interstitial H near the orthorhombic HfO2(100)/amorphous SiO2 interface, 1.0 Å from interface 2 in a-SiO2, bonded to 1 O for q = +1 and to 1 Hf + 1 Si for q = -1 / r2SCAN (remark: one site in one model; the same calculation in HSE06 missed its lab check) / Fermi energy, from the orthorhombic HfO2 VBM, at which charge states +1 and -1 are equally stable: 3.69 eV